Simulation summary

According to PBEsol+SOC, Co5Cu in Cmmm ((100) plane strained biaxially by +2.25%) has an electronic DOS in a window of about ±0.2 eV centered on the Fermi energy of 1.091 states/eV per atom, a highest spin moment of any atom of 1.724 Bohr magnetons and a highest atom-resolved orbital moment mL in absolute value of 0.089 Bohr magnetons. At the r2SCAN meta-GGA level, Hf3ZrO8 in Amm2 (+2% biaxial strain in the (001) plane) shows a d_max from Zr to its first coordination shell of 2.091 angstrom and a strain perpendicular to the (001) plane of -0.785 %. According to r2SCAN meta-GGA, NbCs3O8 in I-42m (same cell size and shape as Rb3NbO8) has a second-order elastic constant C33 of 76.71 GPa, a second-order elastic constant C44 of 8.98 GPa, an isotropic Poisson ratio (VRH) of 0.377, a longitudinal sound speed in the polycrystalline material of 4.070 km/s, a transverse sound velocity vt of the polycrystalline aggregate of 1.812 km/s and a Debye temperature from elastic constants of 238.0 K. At the r2SCAN meta-GGA level, Bi2AgAu2Ni3 in Amm2 shows an E_form of 0.3 eV per atom. According to DFT (PBEsol), CrIr3Ru2 in Amm2 (-1.5% uniaxial strain along [010]) has an average volume per atom of 13 Å^3/atom. According to HSEsol, CuPt5 in P4/mmm has an average volume per atom of 14 Å^3/atom. According to PBEsol+SOC, CoLaSi in P4/nmm has an electronic DOS in a window of about ±0.2 eV centered on the Fermi energy of 0.513 states/eV per atom, a highest spin moment of any atom of 0.368 Bohr magnetons and a highest atom-resolved orbital moment mL in absolute value of 0.012 Bohr magnetons. At the HSE06+D3(BJ) level, C16H6N4O4 in P2_1 shows a calculated direct gap Eg,dir of 2.158 eV.